Computed values

Crystal & Space group & Method & Remark & net magnetic moment μ [Bohr magnetons per atom] \\
\hline
rhombohedral ordered Na$_2$Sn$_{0.25}$Ge$_{1.75}$O$_3$ & R3 & r2SCAN & - & 0.0 \\
monoclinic In$_2$O$_{40}$Sn$_{19}$Sr$_{19}$ & C2 & HSE06+D3 & - & 0.0 \\
tetragonal ordered In$_{0.625}$Ga$_{0.25}$Al$_{0.125}$As & I$\bar{4}$m2 & HSE06 & - & 0.0 \\
tetragonal F$_5$KO$_4$W$_2$ & I$\bar{4}$2m & HSE06+D3 & - & 0.0 \\
monoclinic Co$_6$FeGe$_3$ & P2$_1$/m & r2SCAN & - & 1.2 \\
Pd2AlGe & P21 & r2SCAN & - & 0.0 \\
Nb16Co15Ge16 & I-43m & r2SCAN & - & 0.0 \\
RaIn2Te4 & I422 & r2SCAN+rVV10 & - & 0.0 \\
CoFe4Te4 & Pmm2 & r2SCAN & - & 0.0 \\
monoclinic ordered Ga$_{1.5}$Al$_{0.5}$Se$_3$ & P2/m & r2SCAN+rVV10 & - & 0.0 \\
tetragonal Ga$_6$KPt & P4/mmm & PBEsol & - & 0.0 \\
orthorhombic silicon disulfide & Ibam & r2SCAN+rVV10 & - & 0.0 \\
orthorhombic Al$_2$LuO$_6$Y & Ibca & r2SCAN & - & 0.0 \\
tetragonal Al$_2$BeN$_4$Si & I$\bar{4}$2m & HSE06 & - & 0.0 \\
tetragonal Pb$_2$Ru$_2$Zr$_3$ & I4/mmm & r2SCAN & the magnetic order is undecided & 0.1 \\
Pd3Tl & Pm-3m & r2SCAN & - & 0.0 \\